Computed values

Within DFT (r2SCAN), MgGeB2O6 (space group C2/c) is found to have a B/G ratio of 1.65, a speed of sound (longitudinal) of 9.28 km s⁻¹, a transverse sound velocity of 5.38 km s⁻¹, an average acoustic velocity of 5.97 km s⁻¹, a Debye temperature of 864 K and a κL,min of 2.6 W m-1 K-1.
the cobalt gold sulfide CoAuS2 (space group R-3m) was studied in DFT (r2SCAN), where its B/G ratio equals 2.40, its speed of sound (longitudinal) equals 4.80 km s⁻¹, its transverse sound velocity equals 2.48 km s⁻¹, its average acoustic velocity equals 2.78 km s⁻¹, its Debye temperature equals 323 K and its κL,min equals 0.83 W m-1 K-1.
the titanium molybdenum carbide Ti4MoC5 (space group R-3m) was studied in DFT (r2SCAN) (remark: metallic, and in good metals electrons carry most of the heat), where its B/G ratio equals 1.36, its speed of sound (longitudinal) equals 9.91 km s⁻¹, its transverse sound velocity equals 6.03 km s⁻¹, its average acoustic velocity equals 6.66 km s⁻¹, its Debye temperature equals 916 K and its κL,min equals 2.6 W m-1 K-1.
Within DFT (r2SCAN), the Sr-Fe-Cu-Sn compound Sr2FeCuSn4 (space group Amm2) (remark: metallic, and in good metals electrons carry most of the heat) is found to have a B/G ratio of 1.84, a speed of sound (longitudinal) of 3.84 km s⁻¹, a transverse sound velocity of 2.16 km s⁻¹, an average acoustic velocity of 2.40 km s⁻¹, a Debye temperature of 242 K and a κL,min of 0.52 W m-1 K-1.